Computed values

With Stillinger-Weber (force field), we obtain for ordered Cd₀.₂₅Hg₀.₂₅Zn₀.₅S (P3m1, #156) an incompressibility of 83 GPa.
With PET-OMat-S (machine-learned potential), we obtain for LaEuVPO₈ (I4̄m2, #119) an incompressibility of 96 GPa.
With optB88-vdW, we obtain for ordered AlAs₀.₅Sb₀.₅ (Cm, #8) an incompressibility of 56 GPa.
Calculations on CdZnSe2 (Pmc21) with PBEsol yield an incompressibility of 58 GPa.
With SevenNet-0 (machine-learned potential), we obtain for Zr₂TaRuO₈ (Imm2, #44) an incompressibility of 192 GPa.
Calculations on ordered Al₀.₆₂₅In₀.₁₂₅Ga₀.₂₅Te₀.₃₇₅Se₀.₆₂₅ (Pm, #6) with MACE-MPA-0+D3(BJ) (machine-learned potential) yield an incompressibility of 28 GPa.
With PET-MAD-S 1.6 (machine-learned potential), we obtain for MgAl7 (R-3m) an incompressibility of 77 GPa.
Calculations on ordered In₀.₈Al₀.₂P₀.₆Sb₀.₂As₀.₂ (Pm, #6) with PET-MAD-S 1.6 (machine-learned potential) yield an incompressibility of 60 GPa.
Calculations on CdZnSiS₄ (Imma, #74) with PET-MAD-S 1.6+D3(BJ) (machine-learned potential) yield an incompressibility of 86 GPa.
With PBEsol, we obtain for ordered Cs₀.₂₅Rb₀.₇₅H (Pm3̄m, #221) an incompressibility of 12 GPa.
With PET-OMAD-S (machine-learned potential), we obtain for CdZn₅Te₂SSe₃ (Cm, #8) an incompressibility of 56 GPa.
Calculations on Zn4TeSe2O (P-42m) with PBE yield an incompressibility of 62 GPa.